rock-salt SnS (Fm-3m)
functional: HSE06
remark: doubtful: it includes the strain energy of another functional's geometry
energy relative to the Imm2 structure: 23.35 meV/atom